DFT results

cubic CsAlO₂ (Fd3̄m) was studied in DFT (r2SCAN), where its formation energy equals -2.77 eV per atom. Al2CO (P-4m2) was studied in HSE06+D3, where its calculated band gap equals 2.01 eV. tetragonal LiGaO₂ (I4₁/amd) was studied in DFT (r2SCAN), where its hole self-trapping energy equals 0.51 eV and its depth of the self-trapped hole's level equals 1.65 eV. rhombohedral Pb₃TiO₆ (R3) was studied in r²SCAN+rVV10, where its magnetic moment equals 0.00 μB per atom. Within r²SCAN+rVV10, Pt2AuBi6 (Cm) is found to have a magnetic moment of 0.00 μB per atom. Within DFT (PBEsol), trigonal Mg₂Zn₅Ge₄TeO₁₈ (P3) is found to have a binding energy of a hydrogen-like donor of 21.66 meV, an orbital radius of a hydrogen-like donor of 23.5 Å and a static permittivity that screens a point charge of 14.1. Within r²SCAN+rVV10, tetragonal Zr₂Au (I4/mmm) is found to have a formation energy of -0.45 eV per atom. a 10 nm layer of Ga₂₁In₁₅N₃₆:Ca was studied in VASP (PBE+U), where its level above the valence edge equals 0.4558 eV, its barrier to electron capture equals 0.584 eV and its log10 of the SRH lifetime equals -3.97 s. rhombohedral Sr₃Cu₂As₂F₂ (R3̄m) was studied in r²SCAN, with faces that a learned potential relaxed and DFT didn't, where its formation energy of a 5 nm particle, from slabs that a learned potential relaxed and DFT didn't equals -1.884 eV per atom. H2N–Si(O)(O)–NH–Si(O)–OH dimers was studied in DFT (PBE), where its strain and crowding energy equals 0.90 eV per dimer and its ionisation energy equals 4.17 eV. orthorhombic Be₄GaAsTe₄ (Pmn2₁) was studied in r²SCAN+rVV10, where its formation energy equals -0.45 eV per atom. monoclinic MgHgP₂O₇ (C2) was studied in DFT (r2SCAN), where its formation energy equals -2.24 eV per atom. rhombohedral K₃Ag₃As₂ (0001) (R3̄m) was studied in DD-RSH-CAM, with the vacuum from r²SCAN+rVV10, where its ionisation energy by DD-RSH-CAM equals 3.15 eV and its electron affinity by DD-RSH-CAM equals 1.10 eV. Within DFT (r2SCAN), monoclinic ZnZrSb₂O₈ (P2) is found to have a formation energy of -2.10 eV per atom. Within our DFT code (PBE), the Ga₃InAs₃Sb-on-AlGa₃Sb₄ stack (AlGa₃Sb₄ strain +1%, cation-first sequence) (remark: positive if it keeps its carrier in the second material) is found to have a valence band offset of 0.0287 eV and a conduction band offset of -0.877 eV. Within VASP (PBEsol with hybrid band edges), Si:B (N_B = 10^20.04 cm⁻³, T_growth = 1200 °C) is found to have a log10 of the holes per cm³ of 20.04, an acceptor level of 0.0274 eV, a log10 of the compensating charge per cm³ of 13.93 and a supersaturation of 0.0511 eV. Measurements on Mg2Sn (Fm-3m) find a formation enthalpy of -76.57 kJ/mol (antifluorite, 300 K). antifluorite Mg₂Sn (Fm3̄m) was studied in DFT (r2SCAN), where its formation energy equals -0.26 eV per atom. Within hybrid DFT (HSE06), K2PdO2 (Immm) is found to have a calculated band gap of 3.35 eV. tetragonal BaRu₄B₄ (100) (P4₂/n) was studied in DFT (r2SCAN), where its surface energy equals 1.66 J/m². orthorhombic Na₂PbF₆ (Immm) was studied in r²SCAN+rVV10, where its volume equals 12.6 Å³ per atom. Within DFT (r2SCAN), monoclinic KLiZnO₂ (C2/m) is found to have an electronic permittivity by r2SCAN of 3.19. CuGaO2, doped with 10^20.65 cm⁻³ Mg, grown at 1100 °C with anion share 0.8 and copper share 1 was studied in our DFT code (r²SCAN) (remark: a lower limit), where its log10 of the solubility per cm³ equals 21.50. trigonal BaGaSnH (P3m1) was studied in r²SCAN+rVV10, where its density equals 5.70 g/cm³, its energy above competing phases equals -16 meV/atom and its cohesive energy equals 3.41 eV/atom. Within r²SCAN+rVV10, the (10-12) surface of ThAl2 (P6/mmm) is found to have a work function of 3.63 eV. rhombohedral KN₃ (R3̄m) was studied in r²SCAN+rVV10, where its calculated band gap equals 4.60 eV. orthorhombic NpOsB₄ (Cmmm) was studied in DFT (r2SCAN), where its magnetic moment equals 0.00 μB per atom. Within VASP (PBEsol with hybrid band edges), Ge:Ga (N_Ga = 10^20.3 cm⁻³, T_growth = 700 °C) (remark: in holes, at the solubility limit) is found to have a log10 of the doping limit per cm³ of 20.49. Within DD-r²SCANH with spin-orbit coupling, CuGaCl4 (P-42c) is found to have a calculated band gap of 8.35 eV. Li2PtCl6 (P-31m) was studied in hybrid DFT (HSE06), where its calculated band gap equals 3.45 eV. Y4C2PI (R-3m) was studied in r²SCAN+rVV10, where its volume equals 21.3 Å³ per atom. AgTa3O8 (C2/c) was studied in DFT (r2SCAN), where its volume equals 12.5 Å³ per atom. Within r²SCAN with independent particles and HSE06's gap, at long wavelengths, Cu5In2Al3O10 (P-1) (gap: HSE06, wavelength: 589, thickness: 500) is found to have a long-wave refractive index by independent particles of 2.12 and a long-wave birefringence by independent particles of 0.229.